DFT results

GaIn<sub>4</sub>Sb<sub>5</sub> (I-4) by PET-MAD-S 1.6 (machine-learned potential) -> VRH shear modulus G 22.17 GPa, Young's modulus (Voigt–Reuss–Hill average) 56.91 GPa, elastic tensor component C<sub>11</sub> 68.54 GPa, elastic tensor component C<sub>12</sub> 28.80 GPa, elastic tensor component C<sub>13</sub> 34.22 GPa, elastic tensor component C<sub>33</sub> 63.01 GPa
Na2CdBr4 (Cmmm) by MACE-MPA-0 (machine-learned potential) -> VRH shear modulus G 7.90 GPa, Young's modulus (Voigt–Reuss–Hill average) 19.94 GPa, Hill-averaged Poisson ratio 0.261, speed of sound (longitudinal, polycrystalline) 2.581 km s⁻¹, aggregate shear-wave velocity V<sub>S</sub> 1.468 km s⁻¹, Θ<sub>D</sub> (elastic) 154.8 K
RuOsAs<sub>4</sub> (P2/m) by PET-MAD-S 1.6 (machine-learned potential) -> VRH shear modulus G 120.5 GPa, Young's modulus (Voigt–Reuss–Hill average) 286.2 GPa, Hill-averaged Poisson ratio 0.188, speed of sound (longitudinal, polycrystalline) 5.726 km s⁻¹, aggregate shear-wave velocity V<sub>S</sub> 3.549 km s⁻¹, Θ<sub>D</sub> (elastic) 452.2 K
PbLi<sub>2</sub>Rb<sub>2</sub>O<sub>4</sub> (C2/m) by MACE-MPA-0 (machine-learned potential) -> VRH shear modulus G 25.59 GPa, Young's modulus (Voigt–Reuss–Hill average) 66.77 GPa, Hill-averaged Poisson ratio 0.304, speed of sound (longitudinal, polycrystalline) 4.057 km s⁻¹, aggregate shear-wave velocity V<sub>S</sub> 2.151 km s⁻¹, Θ<sub>D</sub> (elastic) 288.9 K
Cs<sub>2</sub>Sb<sub>2</sub>STe<sub>3</sub> (P1) by PET-MAD-S 1.6 (machine-learned potential) -> VRH shear modulus G 3.98 GPa, Young's modulus (Voigt–Reuss–Hill average) 10.47 GPa, highest phonon frequency at q = 0 for the cell used in the calculation 331.0 1/cm, Hill-averaged Poisson ratio 0.317, speed of sound (longitudinal, polycrystalline) 1.856 km s⁻¹, aggregate shear-wave velocity V<sub>S</sub> 0.961 km s⁻¹
Zn<sub>3</sub>CdSeTe<sub>2</sub>S (Pm) by Stillinger-Weber (force field) -> VRH shear modulus G 31.11 GPa, Young's modulus (Voigt–Reuss–Hill average) 81.52 GPa, highest phonon frequency at q = 0 for the cell used in the calculation 404.1 1/cm, energy of mixing ΔE<sub>mix</sub> (reference states: CdZn<sub>3</sub>SeTe<sub>3</sub> and CdZn<sub>3</sub>SeS<sub>3</sub>, both in space group Amm2) 22.36 meV/atom, Hill-averaged Poisson ratio 0.310, speed of sound (longitudinal, polycrystalline) 4.582 km s⁻¹
Zn<sub>2</sub>Cd<sub>3</sub>SSe<sub>4</sub> (R3m) by SevenNet-l3i5 (machine-learned potential) -> VRH shear modulus G 16.74 GPa, Young's modulus (Voigt–Reuss–Hill average) 45.18 GPa, elastic tensor component C<sub>11</sub> 74.89 GPa, elastic tensor component C<sub>12</sub> 37.32 GPa, elastic tensor component C<sub>13</sub> 34.61 GPa, elastic tensor component C<sub>33</sub> 88.05 GPa
ZrHgF<sub>6</sub> (R-3) by PBEsol (remark: doubtful: the cell is unstable against strain in DFT) -> VRH shear modulus G 7.25 GPa, Young's modulus (Voigt–Reuss–Hill average) 15.05 GPa, elastic tensor component C<sub>11</sub> 14.25 GPa, elastic tensor component C<sub>12</sub> -5.61 GPa, elastic tensor component C<sub>13</sub> 5.52 GPa, elastic tensor component C<sub>33</sub> 20.30 GPa
HfSe<sub>2</sub>Br<sub>2</sub> (P-1) by PET-OMAD-S+D3(BJ) (machine-learned potential) -> VRH shear modulus G 19.19 GPa, Young's modulus (Voigt–Reuss–Hill average) 47.66 GPa, highest phonon frequency at q = 0 for the cell used in the calculation 310.2 1/cm, Hill-averaged Poisson ratio 0.242
InAl3Sb2P2 (P3m1) by PET-OMat-S (machine-learned potential) -> VRH shear modulus G 29.10 GPa, Young's modulus (Voigt–Reuss–Hill average) 74.52 GPa, elastic tensor component C<sub>11</sub> 98.56 GPa, elastic tensor component C<sub>12</sub> 39.74 GPa, elastic tensor component C<sub>13</sub> 27.86 GPa, elastic tensor component C<sub>33</sub> 121.1 GPa
Pd<sub>2</sub>Ta<sub>5</sub> (I4/mmm) by EAM (force field) -> VRH shear modulus G 56.46 GPa, Young's modulus (Voigt–Reuss–Hill average) 153.2 GPa, elastic tensor component C<sub>11</sub> 224.1 GPa, elastic tensor component C<sub>12</sub> 158.2 GPa, elastic tensor component C<sub>13</sub> 156.5 GPa, elastic tensor component C<sub>33</sub> 213.8 GPa
AuNaTe (F-43m) by AM05 -> VRH shear modulus G 15.54 GPa, Young's modulus (Voigt–Reuss–Hill average) 42.04 GPa, elastic tensor component C<sub>11</sub> 59.97 GPa, elastic tensor component C<sub>12</sub> 41.52 GPa, elastic tensor component C<sub>44</sub> 22.04 GPa, Hill-averaged Poisson ratio 0.353